Calculated properties

amorphous SiO2 surface model (OH coverage = 4.1 nm⁻²), band of the rock of CH2 bonded to two C (mixed with the rock of CH3 bonded to C; one mode per cell) at the reacting site before the step O-H* + O-Ru(EtCp)* → (O)2Ru* + EtCpH (earlier: Ru(EtCp)(dmpd) binds at O-H and loses dmpd as Hdmpd; dmpd = 2,4-dimethylpentadienyl), 1.5 nm² per periodic cell by rev-vdW-DF2 (remark: not checked against measurements; one small patch, and a learned potential made the glass) => infrared intensity (per cell, field normal to the surface) 0.0 km/mol